ωB97M-V//ωB97X-D3(BJ) run on the gas-phase dissociative electron attachment e⁻ + CBr3 → CBr2⁻ + Br (remark: not checked against measurements) finished: 0 K thermochemical limit for the reaction = 0.35 eV
r2SCAN run on beta-N4Si3 in P6_3/m, #176, P_{Si}–Vac_{N} pair, in its lowest form at each charge (remark: not checked against measurements) finished: relaxation volume ΔV_rel of the -3 charge state, Fermi energy at the valence band edge = 9.1 Å³, relaxation volume for q = -3, E_F at the CBM = 2.2 Å³
r2SCAN run on Ir in Fm-3m, #225, C_{i}, most stable site, C next to 6 Ir finished: q_Bader(C) = -0.61 e, C Bader volume = 6.2 Å³
r²SCAN+rVV10 run on rutile polymorph of TiO2, (110) film strained 50% of the way to the lattice of SnO2, space group Ima2, the ideal rutile cell's axes a ≤ b (remark: this method missed its lab check; the cell is polar, so this may be a frozen ferroelectric's response; r2SCAN+rVV10 missed a lab check of how strain shifts anatase's soft mode; undoped rutile TiO2 comes out much too soft) finished: ω_soft (E ∥ a) = 120 1/cm, frequency of the soft mode polarized along b = 120 1/cm, frequency of the c-polarised soft phonon = 58 1/cm, ratio of the soft-mode dielectric strength to the ionic permittivity along a = 0.61, b-axis soft-mode contribution normalized to the b-axis ionic dielectric constant = 0.61, Δε_soft/ε_ion along c = 0.86
r²SCAN+rVV10 run on w-AlN:Lu with Lu at 8.33% of cation sites, (0001) film at -2% biaxial strain, one quasi-random Al44Lu4N48 cell, uniform polarization reversal through the layered hexagonal structure (remark: this method missed its lab check; real films switch at far lower fields) finished: intrinsic E_c from the steepest slope of the path (forward) = 44.6 MV/cm, homogeneous-switching coercive field from the path's steepest slope, backward = 44.7 MV/cm
LAK with a full core hole on r²SCAN geometries run on a-In–Ga–Zn–O with cation ratio In:Ga:Zn = 2:2:1, O atom (neighbours In at 2.02 Å (which has 5 O), In at 2.06 Å (5 O), In at 2.32 Å (6 O)), defect-free, quenched sample 3, 1 eV broadening, energy scale calibrated to ZnO's measured peak (remark: such values missed their lab check; a learned potential made the glass) finished: O K-edge absorption onset at a cross section of 0.25 Mb = 530.79 eV, O K-edge absorption centroid position in the 528–548 eV window = 538.14 eV, energy of the 1st of 2 peaks in the oxygen K-edge X-ray absorption spectrum = 532.3 eV, O K-edge absorption peak energy (2nd of 2 peaks) = 537.1 eV
transition-state theory on r²SCAN+rVV10 run on (0001)-oriented α-Al2O3 with a hydroxylated surface, 15.3 bridge-bonded OH per nm², reaction O-H* + TaCl5 → O-TaCl4* + HCl (first ligand exchange), 1.37 nm² cell (remark: this method missed its lab check on barriers; a lower path may exist) finished: base-10 logarithm of the rate constant (s⁻¹) at 100 °C, with an intermediate as the initial state = 2.7, base-10 logarithm of the rate constant (s⁻¹) at 200 °C, with an intermediate as the initial state = 5.0, base-10 logarithm of the rate constant (s⁻¹) at 300 °C, with an intermediate as the initial state = 6.4, base-10 logarithm of the rate constant (s⁻¹) at 400 °C, with an intermediate as the initial state = 7.5
r²SCAN+rVV10 run on clean Si(111)-(2×2) with adatoms, reaction AsH3(g) → AsH2* + H* (dissociative adsorption; AsH2 goes to the Si adatom and H to the Si rest atom) at an adatom and the nearest rest atom (bare Si and bare Si), 1.54 nm² cell finished: R(As-Si) in the transition-state geometry, new bond = 2.57 angstrom, R(H-Si) in the transition-state geometry, new bond = 2.21 angstrom, d(As–H) at the TS (bond cleaved) = 1.61 angstrom, ν_i(TS), lower bound = 79 1/cm
HSE06-D3(BJ)//r²SCAN+rVV10 run on amorphous InGaZnO4 with 6.9×10¹⁴ OH/cm², inhibitor layer of butanethiol (bound by BuSH + OH* → C4H9S* + H2O), 1.16 nm² cell (remark: r2SCAN+rVV10 missed its lab check on layers' densities and losses; one patch of a glass that a learned potential made; the slab has a lower form) finished: reaction energy per molecule for raising the grafting density from 5.2 to 6 nm⁻² = 0.29 eV
r²SCAN+rVV10 run on H-terminated Si0.5Ge0.5(100)-(2×1) (one H per dimer atom) after adsorption of 6.5 O atoms/nm², 1.23 nm² cell (remark: a rebuilt layer, which a real surface needn't reach; one random arrangement of the alloy) finished: no. of broken back bonds (whole cell) = 8
optB86b-vdW run on AP-stacked bilayer PtSe2 along the sliding path from AbC AcB to AbC BaC, under a vertical pressure of 4 GPa, sites lettered from the bottom, anions in capitals (remark: the same calculation in r2SCAN+rVV10 missed its lab check; sensitive to the choice of valence shells) finished: width of a shear domain wall in the Frenkel–Kontorova model = 1.81 nm
r²SCAN+rVV10//rev-vdW-DF2 run on SiHBr3 adsorbed on the Si-terminated TaSi2(10-12) surface (remark: the same calculation in rev-vdW-DF2 missed its lab check on binding energies) finished: harmonic Gibbs free energy of adsorption at 10 Pa and 200 °C = 0.78 eV, harmonic Gibbs free energy of adsorption at 10 Pa and 300 °C = 1.04 eV, harmonic Gibbs free energy of adsorption at 10 Pa and 400 °C = 1.29 eV
r2SCAN run on HfO2 in space group Pca2₁ (No. 29), (101) film at +3% biaxial strain, single domain, axis 1 the long one and 3 along the polarization as counted from fluorite (remark: not checked against measurements; functionals disagree widely) finished: piezoelectric tensor component e33 = -3.09 C m⁻²
HSE06 run on wurtzite AlN with Ca on 4.17% of the cation sites and Sn on 4.17% of the cation sites, stress-free, one quasi-random Al44Ca2Sn2N48 cell finished: ε_⊥^S (static, E ⊥ c) = 8.05, κ_33 (static, fixed strain) = 9.66
r²SCAN-D4/SMD//B3LYP-D4 run on cleavage of the Ge–O bond by H3PO4 in water for the GeF3-OSiH3 cluster model of oxidized SiGe, 3 further explicit waters, etchant at 1 mol/L, associative path (remark: this method missed its lab check; no saddle was found, so a constrained structure stands in for it) finished: relative Gibbs energy of TS1 (Ge-O bond forming and H transfer, 25 °C, separated reactants taken as zero) = 29.9 kJ/mol
LDA on r²SCAN+rVV10 geometries run on 180° domain wall on the (11-20) plane in wurtzite Al0.667Sc0.333N, the armchair inversion boundary, one random arrangement of 240 sites (remark: not checked against measurements) finished: domain wall formation energy per unit area = 215 mJ/m², mean barrier for uniform one-step translation of the domain wall without kinks or nuclei = 147 mJ/m²
r2SCAN run on O-deficient antipolar orthorhombic (Pbca) Hf0.5Zr0.5O2 with 1.56% of the O sites vacant, uncompensated, stress-free, one quasi-random Hf16Zr16O63 cell (remark: not checked against measurements) finished: shortest edge length of the pseudo-cubic unit cell = 5.026 angstrom, b_pc (a_pc ≤ b_pc ≤ c_pc) = 5.072 angstrom, longest pseudocubic lattice constant = 5.249 angstrom
ωB97M-V//ωB97X-D3(BJ) run on gas-phase dissociation SiMe(vinyl)⁻ → Si(vinyl) + CH3⁻ (remark: not checked against measurements) finished: reaction energy for dissociation at 0 K = 3.79 eV
r²SCAN + Kubo-Greenwood on PBEsol geometries run on Ta in Im-3m, #229, randomly placed interstitial C atoms, 6.0 per 100 lattice sites, atoms at rest, averaged over directions (remark: not checked against measurements) finished: residual resistivity ρ_0 = 31.0 micro-ohm cm, residual resistivity per unit defect concentration = 5.2 μΩ cm per % of sites
r2SCAN run on Hf in P6_3/mmc, #194, H trapped at a vacancy, H next to 3 Hf finished: q_Bader(H) = -0.73 e, H Bader volume = 8.0 Å³
ωB97M-V/SMD//B3LYP-D4 with no outer waters run on [Ag(C3H2O4)(H2O)2]− in water, roughly seesaw, singlet, ligand bound by 2 carboxyl O; ligand, in any protonation state: malonate finished: minimum Wiberg bond order between Ag and a carboxyl O of the ligand = 0.05, Ag–O(ligand carboxyl) Wiberg bond order (max.) = 0.18, smallest Ag–O(water) Wiberg bond index (WBI) = 0.04, largest Ag–O(water) Wiberg bond index = 0.15
ωB97M(2)//PBE0-D3(BJ) run on gas-phase reaction AsH2(OiPr) → AsH2(OH) + propene (remark: not checked against measurements) finished: molar enthalpy of reaction, Δ_rH_m, at 298 K = 72.2 kJ/mol
B2GP-PLYP-D3(BJ)//ωB97X-D3(BJ) run on gas-phase dissociative ionization e⁻ + InMe(SH) → InMe⁺ + SH + 2 e⁻ (remark: not checked against measurements) finished: 0 K thermochemical limit for the reaction = 9.11 eV
LAK on r²SCAN geometries run on amorphous In-Zn oxide (In:Zn = 1:1), O atom (bonded to 1 In and 3 Zn; 3.32 Å from the defect) at interstitial H (charge -1; as H on metal; nearest metals In at 1.8 Å, Zn at 2.3 Å, Zn at 2.7 Å, Zn at 2.9 Å and Zn at 3.0 Å) (remark: such values missed their lab check; a learned potential made the glass; usually not the lowest form at this charge; includes a lasting rearrangement of the glass) finished: oxygen-17 quadrupolar coupling C_Q = 2.44 MHz
rev-vdW-DF2 run on PH3 adsorbed on the Si-terminated CoSi2(111) surface (remark: this method missed its lab check) finished: adsorbate binding energy (negative = attractive) = -1.26 eV
PBE0-D3(BJ)//ωB97X-D3(BJ) run on gaseous InMe2Cl, name: chlorodimethylindium (remark: not checked against measurements) finished: vertical ionization energy = 9.46 eV, IE_ad = 8.81 eV, adiabatic electron affinity (AEA) = 0.83 eV, vertical detachment energy (VDE) of the anion = 1.72 eV
r²SCAN-D4//ωB97X-D3(BJ) run on gas-phase dissociative ionization e⁻ + RuMe(CO)2 → Ru(CO)2 + CH3⁺ + 2 e⁻ (remark: not checked against measurements) finished: 0 K thermochemical limit for the reaction = 12.30 eV
RPBE on r²SCAN+rVV10 geometries run on 1T-HfSe2 monolayer, free-standing, with one top-side Se point vacancy and one Fe atom (remark: the same calculation in r2SCAN+rVV10 missed its lab check) finished: binding strength at the deepest site, measured from the isolated atom (positive if bound) = 3.25 eV, transition-state energy for penetration relative to the free atom = -1.94 eV, energy of the most strongly bound site measured from the adatom state on the pristine sheet = -0.26 eV, energy relative to an adatom on the pristine sheet at the transition state for passing through = 1.05 eV
detailed balance with unit sticking on r²SCAN+rVV10//rev-vdW-DF2 run on CH3N(CH3)CHO adsorbate on Cu(111) (remark: the same calculation in rev-vdW-DF2 missed its lab check on binding energies) finished: desorption rate constant at 200 °C, log10(k/s⁻¹) = 7.9, desorption rate constant at 300 °C, log10(k/s⁻¹) = 9.3, desorption rate constant at 400 °C, log10(k/s⁻¹) = 10.3
r2SCAN run on hexagonal wurtzite Al0.75Sc0.25N with 4.17% anion-site P doping, stress-free, one quasi-random Al36Sc12P2N46 cell, single domain (remark: the same calculation in r2SCAN+rVV10 missed its lab check) finished: piezoelectric tensor component d33 = 11.1 pm/V, piezoelectric tensor component d31 = -4.1 pm/V, piezoelectric tensor component d15 = -2.3 pm/V, effective piezoelectric coefficient d33,f of a clamped film along c = 7.45 pm/V
PBEsol ΔSCF on r²SCAN geometries run on monoclinic HfO2(010) sandwiched between TiN(001) electrodes with an excess of 7.5 O atoms/nm², Ti atom (bonded to 1 O at 1.93 Å and 5 N at 2.06 to 2.26 Å; in the electrode's outer plane) in a stack (remark: atoms' shifts narrowly missed their lab check; one small model of the interface) finished: Ti 2p3/2 BE (vs. E_F, calibrated to one measured line) = 456.26 eV, E_B(Ti 2p) − mean E_B(Ti 2p, electrode interior) = 0.69 eV, initial-state (IS) term of the Ti 2p core-level shift (CLS) with the mean line inside the electrode set to zero = 0.52 eV, total minus initial-state Ti 2p core-level shift, both referenced to the mean line inside the electrode = 0.17 eV
LAK + defect scattering theory run on CaSi2 in R-3m, #166, Ca_{Si}, the 6c Si site whose nearest neighbor is Si at 2.43 Å (remark: not checked against measurements; may not be converged with the cell's size) finished: direction-averaged residual resistivity per atomic percent in the dilute limit = 73.6 μΩ cm per at.%